First-principles data

α-cristobalite SiO2(101) with an F coverage of 4.9 nm⁻², ligand transfer F* + B(CH3)3 → CH3* + BF(CH3)2, which hands CH3 to a top Si atom (originally bonded to 3 O and 1 F), A = 1.63 nm² per surface cell by r2SCAN+rVV10 (remark: not checked against measurements) -> reactant adsorption energy before reaction (negative means binding) -0.32 eV, reaction energy from the separated reactants to the separated products -0.22 eV, final-state energy before desorption, relative to the separated reactants -0.58 eV, E_des of the gaseous product 0.36 eV